r2SCAN run on O at the symmetric Σ17 [001] tilt grain boundary with (530) boundary plane in bcc Mo, one solute per 0.87 nm² of boundary area (remark: not checked against measurements) finished: E(solute at its most stable site on either fracture surface) − E(solute on an interstitial site in bulk Mo) = -4.63 eV